formula	case	method	remark	ΔE_seg (bulk Ru substitutional reference, negative = exothermic segregation) [eV]
Sn at the [1-210](10-12) STGB in hcp Ru (tilt axis [1-210], boundary plane (10-12))	substituting for Ru 1.9 Å from the boundary plane, one solute atom per 0.69 nm²	r2SCAN	this method missed its lab check	-0.12